First-principles data

When HgCuSeBr in No. 51 is calculated with r²SCAN+rVV10 shifted to the HSE06 gap, the zero-frequency electronic refractive index is 2.54, the high-frequency dielectric constant ε_∞ is 6.46, the index of refraction at 589 nm is 2.94, the static electronic birefringence is 0.360, the Δn at 589 nm is 0.711 and the lowest photon energy with direct absorption coefficient α_dir ≥ 1 μm⁻¹ is 2.02 eV.
When YNd2Na3S6 in No. 12 is calculated with r²SCAN shifted to the HSE06 gap, the zero-frequency electronic refractive index is 2.22, the high-frequency dielectric constant ε_∞ is 4.95, the index of refraction at 589 nm is 2.34, the static electronic birefringence is 0.118, the Δn at 589 nm is 0.146 and the Abbe number V_d is 14.
We ran r²SCAN+rVV10 shifted to the HSE06 gap on C10H14O3S2 in P21 and found that its zero-frequency electronic refractive index is 1.76, its high-frequency dielectric constant ε_∞ is 3.09, its index of refraction at 589 nm is 1.80, its static electronic birefringence is 0.093, its Δn at 589 nm is 0.115 and its Abbe number V_d is 23.
When C18H15NO6 in No. 2 is calculated with r²SCAN+rVV10 shifted to the HSE06 gap, the zero-frequency electronic refractive index is 1.72, the high-frequency dielectric constant ε_∞ is 2.96, the index of refraction at 589 nm is 1.76, the static electronic birefringence is 0.240, the Δn at 589 nm is 0.272 and the Abbe number V_d is 28.
When TlAgO5Se in No. 15 is calculated with r²SCAN shifted to the HSE06 gap, the zero-frequency electronic refractive index is 2.00, the high-frequency dielectric constant ε_∞ is 4.00, the index of refraction at 589 nm is 2.14, the static electronic birefringence is 0.164, the Δn at 589 nm is 0.359 and the lowest photon energy with direct absorption coefficient α_dir ≥ 1 μm⁻¹ is 2.13 eV.
When Bi2Ge2Se5 in No. 164 is calculated with r²SCAN+rVV10 shifted to the HSE06 gap, the zero-frequency electronic refractive index is 4.76, the high-frequency dielectric constant ε_∞ is 22.6, the index of refraction at 589 nm is 6.65, the static electronic birefringence is 0.192, the Δn at 589 nm is 0.133 and the lowest photon energy with direct absorption coefficient α_dir ≥ 1 μm⁻¹ is 1.17 eV.
We ran r²SCAN shifted to the HSE06 gap on ZnNa2Ge2S6 in No. 9 and found that its zero-frequency electronic refractive index is 2.15, its high-frequency dielectric constant ε_∞ is 4.61, its index of refraction at 589 nm is 2.23, its static electronic birefringence is 0.036, its Δn at 589 nm is 0.042 and its Abbe number V_d is 18.
We ran r²SCAN shifted to the HSE06 gap on CsSnIO6 in P312 and found that its zero-frequency electronic refractive index is 1.71, its high-frequency dielectric constant ε_∞ is 2.93, its index of refraction at 589 nm is 1.74, its static electronic birefringence is 0.040, its Δn at 589 nm is 0.043 and its Abbe number V_d is 40.
When URbCs2Se4 in No. 10 is calculated with r²SCAN+rVV10 shifted to the HSE06 gap, the zero-frequency electronic refractive index is 2.23, the high-frequency dielectric constant ε_∞ is 4.96, the index of refraction at 589 nm is 2.46, the static electronic birefringence is 0.247, the Δn at 589 nm is 0.390 and the lowest photon energy with direct absorption coefficient α_dir ≥ 1 μm⁻¹ is 1.88 eV.
When NpYGe2O8 in No. 119 is calculated with r²SCAN shifted to the HSE06 gap, the zero-frequency electronic refractive index is 2.02, the high-frequency dielectric constant ε_∞ is 4.09, the index of refraction at 589 nm is 2.11, the static electronic birefringence is 0.053, the Δn at 589 nm is 0.047 and the lowest photon energy with direct absorption coefficient α_dir ≥ 1 μm⁻¹ is 2.65 eV.
We ran r²SCAN shifted to the HSE06 gap on TiNpNaO6 in No. 163 and found that its zero-frequency electronic refractive index is 2.16, its high-frequency dielectric constant ε_∞ is 4.67, its index of refraction at 589 nm is 2.26, its static electronic birefringence is 0.325, its Δn at 589 nm is 0.376 and its Abbe number V_d is 15.
When CeBaK2O4 in No. 10 is calculated with r²SCAN shifted to the HSE06 gap, the zero-frequency electronic refractive index is 1.85, the high-frequency dielectric constant ε_∞ is 3.40, the index of refraction at 589 nm is 1.89, the static electronic birefringence is 0.155, the Δn at 589 nm is 0.171 and the Abbe number V_d is 28.